Task: estimate the optPBE-vdW result for Hf3TiPt6 (Amm2) (remark: doubtful: it includes the strain energy of another functional's geometry).
Answer: energy relative to the composition-weighted average of Hf2Pt3 and Ti2Pt3 in their I4/mmm forms 7.207 meV atom⁻¹